Q: What does r²SCAN give for a vanadium atom occupying a Si lattice site in beta-SiC (spin state with total moment 0 μB for defect charge +1 and 1 μB for defect charge 0) (remark: such values missed their lab check)?
A: The luminescence band width at 0 K for capture of a hole by the defect with charge 0 is 0.39 eV.

Task: estimate the HSE result for a Pb atom occupying a Zr lattice site (Pb(Zr)) in monoclinic ZrO2 (spin state with total moment 0 μB for defect charge 0 and 1 μB for defect charge -1) (remark: one charge is never the lowest (negative U); the host also self-traps holes; such values missed their lab check).
Answer: luminescence band width at 0 K for capture of a hole by the defect with charge -1 0.59 eV

Q: What does DD-r²SCAN give for a W atom occupying a Hf lattice site (W(Hf)) in o-HfO2 (space group Pca2_1) (spin state with total moment 0 μB for defect charge -4 and 1 μB for defect charge -5) (remark: one charge is never the lowest (negative U); an unsure charge correction; such values missed their lab check)?
A: The luminescence band width at 0 K for capture of a hole by the defect with charge -5 is 0.50 eV.

Task: estimate the r²SCAN result for an In atom occupying a Ga lattice site paired with a H interstitial defect (In(Ga)–H(i)) in wurtzite GaN (space group P6_3mc) (net magnetization 1 μB (q = 0), 0 μB (q = -1), metastable geometry for q = 0) (remark: one charge is never the lowest (negative U); the pair isn't bound at some charges; such values missed their lab check).
Answer: luminescence band width at 0 K for capture of a hole by the defect with charge -1 0.38 eV

Q: What does r²SCAN give for Al at a substitutional site paired with In at a substitutional site (Al(Si)–In(Si)) in diamond cubic Si (space group Fd-3m) (spin state with total moment 0 μB for defect charge 0 and 1 μB for defect charge -1) (remark: such values missed their lab check)?
A: The free-to-bound emission linewidth at 0 K (electron capture in charge state 0) is 0.16 eV and the luminescence band width at 0 K for capture of a hole by the defect with charge -1 is 0.11 eV.